Calculations on GaBr2I in P63/mmc with AM05 yield a harmonic mean of the directional hole effective masses of 1.239 m_0. With r2SCAN, we obtain for Mg5ZnTe2SSe3 in P1 a harmonic mean of the directional hole effective masses of 0.909 m_0, an ω_max(Γ) of the simulation cell of 327.8 cm^-1 and an E_mix (ref. Mg₅ZnS₃Se₃ and Mg₅ZnTe₃Se₃, both R3) of 0.687 meV atom⁻¹. With r2SCAN, we obtain for ZnInGaTe2S2 in P1 a harmonic mean of the directional hole effective masses of 0.314 m_0, an ω_max(Γ) of the simulation cell of 320.9 cm^-1 and an E_mix (ref. ZnInGaTe₄ and ZnInGaS₄, both I-4) of 25.34 meV atom⁻¹. Calculations on tetragonal Zn₅SSe₄ in #82 with r2SCAN yield a harmonic mean of the directional hole effective masses of 0.304 m_0. With LDA, we obtain for LaFBrI in R3m a harmonic mean of the directional hole effective masses of 0.766 m_0. With TM, we obtain for MgHg3S4 in P-43m a harmonic mean of the directional hole effective masses of 0.231 m_0. Calculations on monoclinic In₂Te₅ in #12 with r²SCAN+D4 (remark: doubtful) yield a harmonic mean of the directional hole effective masses of 0.303 m_0. Calculations on orthorhombic TaNbP₂O₁₀ in #38 with N12 yield a harmonic mean of the directional hole effective masses of 1.909 m_0. With TM, we obtain for MoSeTe in R3m a harmonic mean of the directional hole effective masses of 1.147 m_0. Calculations on tetragonal BaPbSe₂ in #123 with r2SCAN yield a harmonic mean of the directional hole effective masses of 0.215 m_0. With rSCAN, we obtain for hexagonal Na₂Be₂PAs in #187 a harmonic mean of the directional hole effective masses of 0.360 m_0. Calculations on trigonal GaAlBAs₃ in #156 with r²SCAN+D3(BJ) yield a harmonic mean of the directional hole effective masses of 0.180 m_0.